Simulation summary

[r²SCAN] YGe2 [Cmmm]: optical reflectivity R at 450 nm = 47 %, optical reflectivity R at 550 nm = 47 %, optical reflectivity R at 633 nm = 56 %, optical reflectivity R at 650 nm = 57 %
[r²SCAN] orthorhombic FeGeOTe [P2₁2₁2₁]: principal EFG component V_zz at the Fe site = 3.61 ×10²¹ V/m², quadrupole asymmetry parameter for iron = 0.64, principal EFG component V_zz at the Ge site = -9.29 ×10²¹ V/m², quadrupole asymmetry parameter for germanium = 0.62, modulus of the germanium nuclear quadrupole coupling e²Qq/h = 44.0 MHz, highest nuclear quadrupole resonance frequency of germanium = 7.10 MHz
[r²SCAN] La2Nb3Si4 [P21/c]: imaginary part of the interband dielectric function at 3 eV = 15, imaginary part of the interband dielectric function at 5 eV = 10
[r²SCAN] tetragonal La₂MnPd₃Sb₄ [P4̄m2]: average Bader volume of La = 23.7 Å³, average Bader volume of Mn = 15.0 Å³, average Bader volume of Pd = 21.7 Å³, average Bader volume of Sb = 26.2 Å³
[r²SCAN] tetragonal ScZr₄TiSi₄ [P4/m]: D(E_F) = 0.56 per eV per atom
[r²SCAN] orthorhombic Nb₂RhZn [Pmmm]: principal EFG component V_zz at the Zn site = 3.70 ×10²¹ V/m², quadrupole asymmetry parameter for zinc = 0.59, modulus of the zinc nuclear quadrupole coupling e²Qq/h = 10.9 MHz, highest nuclear quadrupole resonance frequency of zinc = 3.09 MHz
[r2SCAN+rVV10 shifted to the HSE06 gap] monoclinic BiCmI₆ [C2]: n(589 nm, E ⊥ ab) = 2.39, refractive index for 589 nm light polarised parallel to the a-axis = 2.43, index of refraction along b at a wavelength of 589 nm = 2.43
[r²SCAN] cubic Nb₃Al₃N [Fd3̄m]: imaginary part of the interband dielectric function at 3 eV = 20, imaginary part of the interband dielectric function at 5 eV = 9.9
[r²SCAN] tetragonal Ca₅PdAg₄ [P4/mmm]: closest Ca–Pd contact distance = 3.07 angstrom, closest Ca–Ag contact distance = 3.17 angstrom
[r²SCAN] monoclinic SrCu₃P₂ [C2/m]: perceptual lightness L* = 72, CIE a* = -3, b* coordinate in CIELAB colour space = -1, metric chroma C*_ab = 3
[r2SCAN+U] tetragonal MgFeRhO₄ [P4₁22]: principal EFG component V_zz at the Mg site = 0.167 ×10²¹ V/m², quadrupole asymmetry parameter for magnesium = 0.90, modulus of the magnesium nuclear quadrupole coupling e²Qq/h = 0.806 MHz, highest nuclear quadrupole resonance frequency of magnesium = 0.216 MHz, principal EFG component V_zz at the Fe site = -0.36 ×10²¹ V/m², quadrupole asymmetry parameter for iron = 0.74
[r²SCAN] monoclinic La₄Pt₃Cu [Pm]: perceptual lightness L* = 73, CIE a* = 0.00, b* coordinate in CIELAB colour space = 5, metric chroma C*_ab = 5